DFT results

r²SCAN predicts that Ca1 Cu3 F12 Rb2 [C2/m] has a V_zz(Rb) of -1.14 ×10²¹ V/m², a rubidium electric field gradient (EFG) asymmetry parameter of 0.08, a Rb NQCC (absolute value) of 3.67 MHz, a highest zero-field quadrupole resonance frequency of the Rb nuclei of 1.84 MHz, a V_zz(Ca) of 4.29 ×10²¹ V/m² and a calcium electric field gradient (EFG) asymmetry parameter of 0.33.